DFT results

At the ωB97M-V/SMD//B3LYP-D4 level, the aqueous cleavage of the Ge-O bond of Ge(OH)3-OGe(OH)3 (a cluster model of GeO2) by F⁻ (4 further explicit waters, etchant at 1 mol/L, associative path) (remark: this method missed its lab check; the change with temperature is unreliable) shows a Δ‡G at 80 °C (greatest increase from the reactants or any preceding local minimum) of 61.6 kJ/mol and a log10 of the Eyring rate constant per bond (s⁻¹) at 80 °C and 1 M etchant of 3.8. At the HSE06 band edges on the r2SCAN+rVV10 line-up level, an MFM capacitor at 0 V (ferroelectric: Pca21 Hf0.5Zr0.5O2 (001), both electrodes: Si-terminated CoSi2 (001)) (8 cation planes thick, ordered alloy, fluorite-type CoSi2 strained to fit the film, abrupt single-domain model, polarization counted from cubic fluorite, with 1/2 O added and 1/2 H added for each outermost cation at its top interface, polarized toward the top interface) (remark: this method missed its lab check; the electrode is strained by up to 5.1%; an electrode reconstructed; electrons in the film probably pin an interface's barrier) shows an electron injection barrier at the electrode from which the polarization points away of 1.82 eV, a conduction-band offset from the electrode Fermi level (P toward the interface) of 0.80 eV, a hole Schottky barrier height with polarization pointing away from the interface of 3.92 eV and a φBp at the interface where P points from the film into the electrode of 4.94 eV. At the r2SCAN+rVV10 level, the Ru/o-ZrO2/Ru stack in short circuit ((111)-oriented Pca2_1 film, (0001)-oriented metal) (6 cation planes thick, hcp Ru strained to fit the film, abrupt single-domain model, polarization counted from cubic fluorite, with 1/2 O removed and 1/2 F added for each outermost cation at its top interface, polarized away from the top interface, at the interface that the polarization points toward) (remark: not checked against measurements) shows an interlayer spacing between the last cation layer of the film and the first electrode layer of 2.78 Å, a buckling Δz of the first electrode plane of 0.15 Å, a σ_Bader (electrode half next to the interface) of -0.81 e/nm², a Bader atomic charge averaged over the film's outermost O atoms of -1.27 e and a largest outward offset of the film's O from its terminal cation layer of 0.78 Å. According to r2SCAN on r2SCAN+rVV10 geometries, a surface Al atom (bonded to 3 N, and to Cl of the adsorbate; 1.8 Å below the adsorbate-free surface's top heavy atom; one of 2 alike) beside intact adsorbed BCl3 on AlN (0001) face with adsorbed fluorine (F/top-layer Al atomic ratio = 0.75) (θ = 1.00 nm⁻²) (remark: the slab has an unscreened polarization field; a bond of the surface opens) has an Al Bader charge (ground state) of 2.39 e, a Bader charge on core-ionised Al, counting the hole's positive charge of 2.63 e and a max–min spread in initial-state Al 2p3/2 chemical shifts among like atoms of 0.08 eV.